Within r²SCAN+rVV10, the etch step (*Si)GeHCl2 → *SiH + GeCl2(g) (GeCl2 leaving) on H-Si(111) surface with each top Si atom singly terminated (1.15 nm² surface cell) is found to have a Si-H distance at the transition state (a bond that the reaction forms) of 1.92 Å, a scissile Ge–H bond length in the transition structure of 1.72 Å, a scissile Ge–Si bond length in the transition structure of 2.44 Å and a lower bound on the wavenumber of the unstable (imaginary) mode at the TS of 270 cm⁻¹.
Within r²SCAN+rVV10, the reaction C3H9Si* + H2 → C3H10Si + H* at a full inhibitor layer of hexamethyldisilazane (bound by SiMe3(NHSiMe3) + H* → SiC3H9* + SiC3H11N; 2.7 per nm²) on a-Al₂O₃ (7.2 OH/nm²) (1.11 nm² supercell) (remark: one patch of a glass that a learned potential made; the slab has a lower form) is found to have a dTS(Si–H) of the bond formed in the reaction of 1.79 Å, a dTS(H–O) of the bond formed in the reaction of 1.07 Å, a H-H distance at the transition state, for a bond that the reaction breaks of 1.25 Å, a dTS(Si–O) of the bond cleaved in the reaction of 1.79 Å and a lower bound on the imaginary frequency along the reaction coordinate at the transition state of 761 cm⁻¹.